Calculated properties

r2SCAN+rVV10 gives a short-circuited CoSi2(001)/Hf0.5Zr0.5O2(001)/CoSi2(001) capacitor with a ferroelectric Pca2_1 film and Si-terminated electrodes (8 cation planes thick, ordered alloy, fluorite-type CoSi2 strained to fit the film, abrupt single-domain model, polarization counted from cubic fluorite, with 1/2 O removed and 1/2 N added for each outermost cation at its top interface, polarized away from the top interface) (remark: not checked against measurements; the electrode is strained by up to 5.1%) a ΔΦ_Bn (top interface, vs. stoichiometric interface) of -0.03 eV.

r2SCAN+rVV10 predicts that a short-circuited TiN(111)/Hf0.5Zr0.5O2(001)/TiN(111) capacitor with a polar Pca2_1 film and Ti-terminated electrodes (8 cation planes thick, ordered alloy, rock-salt TiN strained to fit the film, abrupt single-domain model, polarization counted from cubic fluorite, with Sc in place of all the outermost cations and 1/2 O removed for each outermost cation at its top interface, polarized away from the top interface) (remark: not checked against measurements; the film became distorted at an interface; the reference film became distorted at an interface) has a ΔΦ_Bn (top interface, vs. stoichiometric interface) of 1.04 eV.

RPBE on r2SCAN+rVV10 geometries predicts that the W/o-ZrO2/W stack in short circuit ((001)-oriented Pca2_1 film, (110)-oriented metal) (8 cation planes thick, bcc W strained to fit the film, abrupt single-domain model, polarization counted from cubic fluorite, with 1/2 H added for each outermost cation at its top interface, polarized toward the top interface) (remark: not checked against measurements) has a ΔΦ_Bn (top interface, vs. stoichiometric interface) of -0.18 eV.

PBEsol on r2SCAN+rVV10 geometries predicts that the W/o-Hf0.5Zr0.5O2/W stack in short circuit ((001)-oriented Pca2_1 film, (110)-oriented metal) (8 cation planes thick, ordered alloy, bcc W strained to fit the film, abrupt single-domain model, polarization counted from cubic fluorite, with Zr in place of all the outermost cations at its top interface, polarized toward the top interface) (remark: not checked against measurements) has a ΔΦ_Bn (top interface, vs. stoichiometric interface) of 0.08 eV.

PBEsol on r2SCAN+rVV10 geometries predicts that a shorted capacitor of polar (Pca21) Hf0.5Zr0.5O2 (111) between Rh(111) electrodes (6 cation planes thick, ordered alloy, fcc Rh strained to fit the film, abrupt single-domain model, polarization counted from cubic fluorite, with 1/2 O added for each outermost cation at its top interface, polarized toward the top interface) (remark: not checked against measurements) has a ΔΦ_Bn (top interface, vs. stoichiometric interface) of 0.60 eV.

RPBE on r2SCAN+rVV10 geometries gives a shorted BaTiO3-based FeCAP (P4mm phase, (001) orientation) with Pt(001) electrodes (17 cation planes thick, ending in BaO, fcc Pt strained to fit the film, abrupt single-domain model, with Ca in place of all the outermost cations at its top interface, polarized away from the top interface, reached by spontaneous reversal from the opposite polarity) (remark: not checked against measurements) a shift of the top interface's electron barrier from the stoichiometric interface's (with the stoichiometric capacitor polarized the opposite way) of -0.09 eV.

RPBE on r2SCAN+rVV10 geometries gives a shorted capacitor of polar (Pca21) ZrO2 (001) between Mo(110) electrodes (8 cation planes thick, bcc Mo strained to fit the film, abrupt single-domain model, polarization counted from cubic fluorite, with 1/2 F added for each outermost cation at its top interface, polarized away from the top interface) (remark: not checked against measurements) a ΔΦ_Bn (top interface, vs. stoichiometric interface) of 0.03 eV.

r2SCAN+rVV10 predicts that a shorted capacitor of wurtzite Al0.67Sc0.33N (0001) between Mo(110) electrodes (8 cation planes thick, ordered alloy with zigzag chains of the rarer cation, bcc Mo strained to fit the film, abrupt single-domain model, with 1 N removed and 1 O added for each outermost cation at its top interface, polarized toward the top interface) (remark: not checked against measurements) has a ΔΦ_Bn (top interface, vs. stoichiometric interface) of -0.54 eV.